- reaction Rh(acac)(cod)* → Rh(cod)* + acac* on Rh(111) precovered with 5.7 NH per nm², 1.57 nm² cell, acac: acetylacetonate, cod: 1,5-cyclooctadiene: harmonic transition-state theory on r2SCAN+rVV10//rev-vdW-DF2 (remark: the same calculation in rev-vdW-DF2 missed its lab check on clean surfaces' barriers; the slab's lower magnetic state isn't used; may be too fast, as any rise to the separated fragments isn't counted) log10 k_fwd (s⁻¹) at 200 °C 5.2, log10 k_fwd (s⁻¹) at 300 °C 6.3, log10 k_fwd (s⁻¹) at 400 °C 7.1, log10 of the reactive sticking coefficient at 300 °C, neglecting site blocking by the layer 0.0
- CCHNCC* → CCHNC* + C* on Ni(111): harmonic transition-state theory on RPBE//rev-vdW-DF2 log10 k_fwd (s⁻¹) at 200 °C -2.1, log10 k_fwd (s⁻¹) at 300 °C 0.4, log10 k_fwd (s⁻¹) at 400 °C 2.3, log10(k_rev/s⁻¹) at 300 °C, per site at unit coverages 4.4
- reaction Ti(N(CH3)2)Cp(NH)* → Ti(HN(CH3)2)CpN* on N/Ti-terminated TiN(100): harmonic transition-state theory on rev-vdW-DF2 (remark: this method missed its lab check on barriers; further bonds break past the saddle) log10 k_fwd (s⁻¹) at 200 °C -10.9, log10 k_fwd (s⁻¹) at 300 °C -6.6, log10 k_fwd (s⁻¹) at 400 °C -3.7, lg(k_rev/s⁻¹) at 300 °C 7.1
- decomposition of surface-bound CH₂CHCCH to surface-bound CH₂CHCC and hydrogen adatom on Mo(321): harmonic transition-state theory on r2SCAN+rVV10//rev-vdW-DF2 (remark: the same calculation in rev-vdW-DF2 missed its lab check on barriers) log10 k_fwd (s⁻¹) at 200 °C 5.5, log10 k_fwd (s⁻¹) at 300 °C 6.9, log10 k_fwd (s⁻¹) at 400 °C 7.9, log10(k_rev/s⁻¹) at 300 °C, per site at unit coverages 4.1, log₁₀ of the surface reaction probability per collision from the gas phase at 300 °C 0.0
- the reaction AlH2(acac)* → AlH(acac)* + H* on Ru(0001), acac: acetylacetonate: harmonic transition-state theory on RPBE//rev-vdW-DF2 log10 k_fwd (s⁻¹) at 200 °C 12.8, log10 k_fwd (s⁻¹) at 300 °C 12.9, log10 k_fwd (s⁻¹) at 400 °C 13.0, log10(k_rev/s⁻¹) at 300 °C, per site at unit coverages 12.8, log₁₀ of the surface reaction probability per collision from the gas phase at 300 °C 0.0
- cyclo[CH₂CH₂CH₂CH₂CH₂]* → cyclo[CH₂CH₂CH₂CH₂CH]* + H* on Al/Ni-terminated NiAl(110): harmonic transition-state theory on optB88-vdW//rev-vdW-DF2 (remark: the same calculation in rev-vdW-DF2 missed its lab check on barriers) log10 k_fwd (s⁻¹) at 200 °C -1.4, log10 k_fwd (s⁻¹) at 300 °C 0.9, log10 k_fwd (s⁻¹) at 400 °C 2.6, log10(k_rev/s⁻¹) at 300 °C, per site at unit coverages 7.1, log₁₀ of the surface reaction probability per collision from the gas phase at 300 °C -10.6
- splitting of adsorbed SiHBr into adsorbed SiBr and one hydrogen adatom on the silicon-terminated (101̄1) plane of hexagonal MoSi₂: harmonic transition-state theory on RPBE//rev-vdW-DF2 log10 k_fwd (s⁻¹) at 200 °C 13.0, log10 k_fwd (s⁻¹) at 300 °C 13.1, log10 k_fwd (s⁻¹) at 400 °C 13.1, log10(k_rev/s⁻¹) at 300 °C, per site at unit coverages 8.3
- step in which adsorbed Al(C₂H₅)₃F and adsorbed IrF₅ react to give adsorbed Al(C₂H₅)₂F and adsorbed Ir(C₂H₅)F₅ on Al/Ir-terminated IrAl(110): harmonic transition-state theory on RPBE//rev-vdW-DF2 (remark: a bond is so stretched that an adsorbate may be little more than its pieces; a lower path, on which other bonds change too, may exist; a lower minimum lies just before the saddle; only an estimate, as no saddle converged; further bonds break past the saddle) base-10 logarithm of the per-site forward rate constant in s⁻¹ at 200 °C and unit coverages -11.6, base-10 logarithm of the per-site forward rate constant in s⁻¹ at 300 °C and unit coverages -7.1, base-10 logarithm of the per-site forward rate constant in s⁻¹ at 400 °C and unit coverages -3.9